Formula	Symmetry	Case	Theory	Shear modulus [GPa]	Young's modulus [GPa]
NbFeAs	No. 216	-	GGA-PBE	95	244
PdSn4	No. 68	-	GGA-PBE	21	57
CrB-type LuGa	-	-	r²SCAN	54	132
OsS2	No. 58	-	GGA-PBE	119.9	290
NaCaScF6	No. 147	-	r²SCAN	48.4	125
In2Te4O11	No. 15	without spin polarization	r²SCAN	30	73.6
SnTaS2	P63/mmc	-	r²SCAN	34	88
Tl2Hg3Se4	No. 62	-	r2SCAN+rVV10	12	32
Au2InBi2	No. 186	without spin polarization	r²SCAN	14	39
NiPt5Ga2	No. 139	-	r²SCAN	94.4	249
Pt3B2	No. 155	-	r²SCAN	41	115
Li3Pd2Ag4Al3	No. 139	-	r²SCAN	39	103
Ho2Th2SiSe3	No. 123	-	r²SCAN	46	118
Ti3BC	No. 166	-	r²SCAN	60	160
Li4Hf4Os3	No. 139	-	r²SCAN	40	98
Mg2Cu	Fddd	-	r²SCAN	34	86